Calculated properties

When an O atom (bonded to 2 Ga and 2 Zn; 3.81 Å from the defect) at interstitial H (charge -1; as a hydroxyl; nearest metals Zn at 2.3 Å, Zn at 2.4 Å, Ga at 2.6 Å, Zn at 2.8 Å and Ga at 3.1 Å) in amorphous In-Ga-Zn oxide (In:Ga:Zn = 1:2:1) is calculated with HSE06 on r²SCAN geometries (remark: such values missed their lab check; a learned potential made the glass; metals trap two of the electrons, and in HSE06 such forms are almost never as stable as charge +1; the sign means little, as η is near 1), the nuclear quadrupole coupling constant C_Q of ¹⁷O is 2.25 MHz. When an O atom (bonded to 2 Ga and 1 Zn; 3.83 Å from the defect) at interstitial H (charge +1; as a hydroxyl; nearest metals Ga at 2.4 Å, Ga at 2.4 Å, Ga at 2.8 Å, Ga at 3.0 Å and Ga at 3.1 Å) in amorphous Ga-Zn oxide (Ga:Zn = 5:1) is calculated with r²SCAN (remark: such values missed their lab check; a learned potential made the glass), the nuclear quadrupole coupling constant C_Q of ¹⁷O is 5.30 MHz and the EFG asymmetry parameter η is 0.40. When silicon substituting for lanthanum neighboring nitrogen substituting for oxygen in A-type La2O3 (charge -2, on the O site with 6 La at 2.73 Å) is calculated with r²SCAN (remark: such values missed their lab check, which had only other elements), the defect-induced change in the 3d binding energy of one lanthanum atom 3.0 Å from the center of the defect (initial-state model, relative to the perfect crystal) is -0.20 eV, the mean La 3d BE shift vs. defect-free bulk in the initial-state approximation (2 atoms 3.1 Å from the defect centre, lower-valued of 2 groups at this distance) is -0.43 eV, the La 3d BE shift vs. defect-free bulk in the initial-state approximation (single atom 3.1 Å from the defect centre, higher-valued of 2 environments at this distance) is -0.18 eV, the defect-induced change in the 3d binding energy of one lanthanum atom 4.1 Å from the center of the defect (initial-state model, relative to the perfect crystal) is -0.38 eV and the defect-induced change in the 3d binding energy of one lanthanum atom 5.8 Å from the center of the defect (initial-state model, relative to the perfect crystal) is -0.55 eV. When the band of the Hf-O stretch of O bonded to Hf and Si (one mode per cell) at the reacting site after the step O-H* + SiMe3Cl → O-SiMe3* + HCl on hydroxylated (-111) surface of monoclinic HfO2 with 2.3 terminal OH/nm² and 2.3 bridging OH/nm² (1.3 nm² cell) is calculated with r²SCAN+rVV10 (remark: the product may have lower forms; less sure, as it couples to atoms that were held), the share of the assigned vibration in the band is 53 %. When calcium substituting for aluminum neighboring carbon substituting for aluminum in sapphire (Al2O3) (charge -1, spin 1/2, about C1 symmetry, nucleus: O with 1 C at 1.43 Å and 3 Al at 1.91 to 2.11 Å, 1.43 Å from the atom with the most spin) is calculated with HSE, the a_iso(¹⁷O) is -36.7 MHz, the A_dip(¹⁷O) (A∥ = A_iso + 2A_dip) is -10.3 MHz, the ¹⁷O quadrupolar coupling constant CQ is -7.53 MHz, the EFG asymmetry parameter η is 0.27, the net spin within the atom's Voronoi cell is 0.052 electrons and the site-projected net spin of s character (PAW sphere) is 0.004 electrons. We ran optB88-vdW//rev-vdW-DF2 on HCOOH* → HCOO* + H* on Ir(111) already carrying 7.8 × 10¹⁴ CO/cm² (1.03 nm² cell) (remark: not checked against measurements) and found that its surface reaction energy ΔE, each adsorbate in its own cell is -0.52 eV. We ran RPBE on r²SCAN geometries on vacancy-assisted zinc migration in MoC in P-6m2 (on C's site, paired with a vacancy of C) (remark: not checked against measurements; activation energies built on it missed their lab check) and found that its Em in the (001) plane is 1.89 eV, its upper-bound activation energy for migration in three dimensions is 4.58 eV and its highest transition-state energy among the impurity hops, referenced to the ground-state impurity–vacancy complex is 0.93 eV. We ran r²SCAN+rVV10 on a superlattice of alternating (001) layers of anatase TiO2 and GeO2 (5 and 1 cation planes in turn, stress-free, space group I-4m2) (remark: not checked against measurements) and found that its average Ti bond length is 1.942 Å, its minimum first-shell bond length R_min of Ti is 1.920 Å, its effective coordination number (ECN) of titanium is 5.9, its maximum Ti displacement from the ideal position is 0.04 Å, its average Ge bond length is 1.898 Å and its minimum first-shell bond length R_min of Ge is 1.878 Å. We ran RPBE//rev-vdW-DF2 on the reaction Mo((CH3)3CN)2(N(CH3)2)2(g) + 2 SiH4(g) → MoSi2(s) + 2 CH3C(CH2)CH3(g) + 2 CH3NCH2(g) + 6 H2(g) + N2(g) (remark: this method missed its lab check, putting depositions too far uphill) and found that its E_elec(products) − E_elec(reactants) is 1.22 eV, its ΔG_rxn (200 °C, each gas at 1 bar) is -4.77 eV, its ΔG_rxn (300 °C, each gas at 1 bar) is -5.84 eV and its ΔG_rxn (400 °C, each gas at 1 bar) is -6.92 eV. When Si2N2O in Cmc21 (sinoite structure, axes c < b < a, in shear on (001) along [110], other stresses relaxed) is calculated with HSE06 on r²SCAN geometries (remark: the same calculation in r2SCAN missed its lab check), the estimated ideal shear strength (ISS) at the peak strain from r2SCAN is 18.8 GPa. When SiF adsorbed on Si-terminated ZrSi2(021) (c < a < b) is calculated with r²SCAN+rVV10//rev-vdW-DF2 (remark: the same calculation in rev-vdW-DF2 missed its lab check), the E_form (ref. HF(g), SiH4(g), H2(g)) is -2.04 eV. We ran r²SCAN ΔSCF on HSE06 geometries on an O atom (bonded to 2 Hf at 1.90 to 1.94 Å with an angle of 137°; 2.7 Å from the defect's centre; 0.9 Å into the monoclinic HfO2 from the interface) at an O vacancy (charge 0; 3.5 Å into the monoclinic HfO2 from the interface) in a stack of m-HfO2(001) on a-SiO2 (remark: atoms' shifts narrowly missed their lab check; one small model of the interface) and found that its ΔBE (O 1s, same atom, with defect minus without) is -0.05 eV. When a tungsten interstitial in galena (PbS) is calculated with r²SCAN+rVV10 with HSE06 band edges (remark: a lower state may be missing; spin-orbit coupling matters here, and is left out; less sure for a partly filled d or f shell; a charge may not be stable; an unsure finite-size correction; this method missed its lab check), the (6+/5+) level relative to the valence band maximum is 0.07 eV and the (6+/5+) level's depth below the conduction band minimum is 0.73 eV. We ran r²SCAN+rVV10 on acetic acid adsorbed on Ge(110), with one H on each top Ge atom (coverage 0.74 per nm², intact) and found that its shortest intermolecular-type (nonbonded) H···H distance, adsorbed species to surface is 2.04 Å, its maximum adsorption-induced C–O bond length change is -0.004 Å, its maximum adsorption-induced O–H bond length change is 0.003 Å and its largest C-C bond length change upon adsorption is -0.001 Å. When an ordered monolayer of the carboxylic acid C7H6O2 (R-COOH → RCOO* + ½ H2, R = phenyl) on bare Pd(111) (4.36 molecules per nm², 2 per cell) is calculated with r²SCAN+rVV10 on rev-vdW-DF2 geometries (remark: this kind of calculation missed its lab check; r2SCAN+rVV10's magnetism here may be an artefact; such changes were mostly too negative), the Φ_coated − Φ_uncoated is -1.50 eV. We ran r²SCAN with semicore states on an O atom (bonded to 3 Ga at 1.82 to 1.93 Å) (the highest in coupling of 3 such) in amorphous Ga2O3 (defect-free, quenched sample 5) (remark: such values missed their lab check; a learned potential made the glass) and found that its nuclear quadrupole coupling constant C_Q of ¹⁷O is 6.20 MHz. When N on O's site next to Na on Mg's site in MgO in Fm-3m (charge +1, spin 1/2, about Cs symmetry, nucleus: O with 1 N at 1.46 Å and 4 Mg at 2.01 to 2.26 Å, 1.46 Å from the atom with the most spin) is calculated with r²SCAN on HSE06 geometries (remark: this charge is never the stable one; in a test radical the isotropic part was over 25% off the all-electron value), the a_iso(¹⁷O) is -20.1 MHz and the A_dip(¹⁷O) (A∥ = A_iso + 2A_dip) is -20.4 MHz. We ran PBEsol at r²SCAN's lattice on carbon substituting for arsenic neighboring carbon substituting for arsenic in CuAu-I ordered In0.5Ga0.5As (In and Ga in alternate (001) planes (the real alloy is mostly random), charge +2, C1 symmetry, local vibrational mode: the 3rd highest of 4 found about its light atoms) and found that its vibrational wavenumber in the harmonic approximation using a cell with 64 sites and a single k point is 300 cm-1. We ran HSE on C on O's site next to Si on Hf's site in HfZrO4 in Pc (polar orthorhombic phase, Hf and Zr in alternate (001) planes, charge +1, spin 1/2, on the O site with 2 Hf and 1 Zr at a mean 2.11 Å, about C1 symmetry, nucleus: Zr with 7 O at 2.09 to 2.26 Å, 3.12 Å from the atom with the most spin) (remark: the isotropic part is numerically unsure by about 3 MHz; the isotropic part lacks core polarization) and found that its isotropic ⁹¹Zr HFCC is -13.5 MHz. When the band of the C-C stretch of CH3 bonded to C (mixed with the rock of CH3 bonded to C; symmetric N-C stretch of CH bonded to two C and N; the highest in wavenumber of 3 such; one mode per cell) at the reacting site after the step SiH3(NiPr2) → SiH3* + NiPr2* on bare Mo(110) (1.1 nm² cell) is calculated with GGA-PBEsol (remark: such values missed their lab check in r2SCAN+rVV10; the product may have lower forms), the harmonic frequency ω is 909 cm-1. When AlH2I adsorbed on Al/Cu-terminated η2-CuAl(001) (axes b < c < a) is calculated with RPBE//rev-vdW-DF2 (remark: the same calculation in rev-vdW-DF2 missed its lab check on binding energies), the Gibbs adsorption energy within the harmonic approximation at 200 °C and 10 Pa is -0.33 eV, the Gibbs adsorption energy within the harmonic approximation at 300 °C and 10 Pa is -0.06 eV and the Gibbs adsorption energy within the harmonic approximation at 400 °C and 10 Pa is 0.20 eV. We ran ωB97M-V/SMD//B3LYP-D4 on Sn–O bond cleavage in Sn(OH)F2-OSn(OH)3 (a cluster model of SnO2) by H2O2 in aqueous solution with the reagent's O–O bond left intact (3 further explicit waters, etchant at 1 mol/L, a path on which the metal first binds the new group) (remark: this method missed its lab check; the change with temperature is unreliable; rough, as its top isn't a saddle; the metal has fewer neighbors than in many solids, so may react far more easily than its film; the metal may hold too few waters; ωB97M-V's barriers on metals are below measured ones; forms with a further bridge, which can be much lower, were left out) and found that its activation free energy at 80 °C (largest rise from the reactants or any earlier minimum, on or off the pathway) is 59.1 kJ/mol and its lg(k/s⁻¹) per bond from Eyring theory at 80 °C and c(etchant) = 1 mol/L is 4.1. We ran transition-state theory on PBEsol with r²SCAN+rVV10's prefactor on a single Ta adatom at a square-microfacet (A-type) step on the Cu(111) surface (remark: the same calculation in r2SCAN+rVV10 missed its lab check on barriers; the adatom is metastable, as it's lower once it enters or rearranges the surface; functionals disagree on its spin) and found that its step-edge diffusion hop rate per path along the lower side of the step at 25 °C is 3.7e+06 s⁻¹, its step-edge diffusion hop rate per path along the lower side of the step at 100 °C is 5.3e+07 s⁻¹, its step-edge diffusion hop rate per path along the lower side of the step at 250 °C is 1.1e+09 s⁻¹ and its step-edge diffusion hop rate per path along the lower side of the step at 400 °C is 6e+09 s⁻¹. When a Zn atom (bonded to 4 O; 3.58 Å from the defect) at an O vacancy holding one H (charge -1; as H on metal; the missing O was bonded to 1 In and 3 Zn; nearest metals Zn at 1.6 Å, Zn at 1.9 Å, In at 2.1 Å, Zn at 2.5 Å and Zn at 3.1 Å) in amorphous In-Zn oxide (In:Zn = 1:5) is calculated with r²SCAN (remark: not checked against measurements; a learned potential made the glass; it may ionize in a larger cell; metals trap two of the electrons, and in HSE06 such forms are almost never as stable as charge +1; without the cell's charged background, about 0.2 eV higher per unit of positive charge; with the core hole its sign may differ), the initial-state Zn 1s core-level shift (CLS) from the mean Zn binding energy in the defect-free film is 0.20 eV and the Zn 1s binding energy shift in the initial-state approximation, relative to the same atom without the defect is -0.09 eV.